Computed values

| compound | system | functional | remark | piezoelectric coefficient d$_{33}$ [pm/V] | piezoelectric coefficient d$_{31}$ [pm/V] | piezoelectric coefficient d$_{15}$ [pm/V] | clamped-film piezoelectric coefficient d33,f along c [pm/V] |
|---|---|---|---|---|---|---|---|
| (Li, Si)-codoped w-GaN with Li on 12.5% and Si on 25% of cation sites | zero stress, one Ga$_{30}$Si$_{12}$Li$_{6}$N$_{48}$ special quasirandom structure (SQS), single-domain | PBEsol | the same calculation in r2SCAN+rVV10 missed its lab check | 3.0 | -1.5 | -2.9 | 2.26 |